Simulation summary

At the DFT (r2SCAN) level, the tetragonal Ga₄Ti₂Ca (100) surface (I4/mmm, tetragonal) (10.2 Å thick layer) shows a work function of 4.50 eV.

According to HSE06+D3(BJ), a freestanding sheet of trigonal PtSSe (P3̄m1, trigonal) (1 ML) has a calculated Eg (direct) of 2.464 eV.

At the HSE12 level, orthorhombic AlGa₂BiN₄ (Ama2, orthorhombic) shows a calculated band gap of 1.10 eV.

According to r2SCAN+D3(BJ), the (10-10) surface of CaC6 (R-3m) (6.2 Å film) (remark: doubtful) has a D(E) averaged from about 0.2 eV below to about 0.2 eV above EF of 0.234 states/eV per atom.

At the rSCAN level, monoclinic Zn₂SSe (Cm, monoclinic) shows a calculated max. energy gap near EF of 1.944 eV and a calculated energy of the lowest unoccupied state relative to the highest occupied state of 1.944 eV.

According to hybrid DFT (HSE06), the tetragonal In₂Pd₄Ca (100) surface (P4₂/mnm, tetragonal) (7.8 Å thick layer) has a work function of 3.71 eV.

At the rev-vdW-DF2 level, monoclinic AlNi₂P (P2₁/c, monoclinic) shows a calculated band gap of 0.00 eV.

According to PET-OMat-S (machine-learned potential), a neutral In-on-Mg antisite (site 1 of 4) in tetragonal In₃Mg₅Sr₂ (P4̄m2, tetragonal) (relative to the pure elements, supercell of 30 atoms) has a defect formation enthalpy ΔHf of -0.53 eV.

According to BEEF-vdW, the monoclinic PdZr₂Se₆ (100) surface (C2/m, monoclinic) (9.9 Å thick layer) has an ionization potential of 5.22 eV.

According to PBEsol+D3(BJ), a neutral vacant Hg site in rhombohedral HgSrO₂ (R3̄m, rhombohedral) (28 atoms/cell) has a total spin moment per cell of 2 Bohr magnetons and a largest atomic spin magnetic moment of 0.873 Bohr magnetons.

According to DFT (PBEsol), trigonal Co₇Fe₅ (P3m1, trigonal) (remark: doubtful) has a D(E) averaged from about 0.4 eV below to about 0.4 eV above EF of 1.392 states/eV per atom, a spin polarisation in the vicinity of the Fermi level of -9.09 % and a largest atomic spin magnetic moment of 2.109 Bohr magnetons.

According to vdW-DF3-opt2, the (100) surface of Ge3Si2C (I-4m2) (5.5 Å film, hydrogen-capped) has an ionization potential of 4.32 eV.

According to MS2, Fe at the Te position (6-fold site) in rhombohedral Te₄O₉ (R3̄, rhombohedral) (1 out of 8) (remark: doubtful: the moment doesn't fit the electron count, so bands are partly filled on this k-mesh) has a total spin moment per cell of 3.556 Bohr magnetons and a largest atomic spin magnetic moment of 2.222 Bohr magnetons.

According to DFT (LDA), a neutral vacant Ir site (site 1 of 3) in orthorhombic Ir₅WTi₆ (Cmmm, orthorhombic) (36 atoms/cell) has a D(E) averaged from about 0.4 eV below to about 0.4 eV above EF of 0.725 states/eV per atom.

According to hybrid DFT (HSE06), a neutral vacant As site (site 4 of 7) in monoclinic Al₂GaIn₄As₇ (Cm, monoclinic) (42 atoms/cell) (remark: doubtful) has a calculated max. energy gap near EF of 1.071 eV, a total spin moment per cell of 0.250 Bohr magnetons and a largest atomic spin magnetic moment of 0.032 Bohr magnetons.

According to hybrid DFT (HSE06), monoclinic PbThRb₂S₄ (P2/m, monoclinic) has a calculated max. energy gap near EF of 2.615 eV and a calculated energy of the lowest unoccupied state relative to the highest occupied state of 2.615 eV.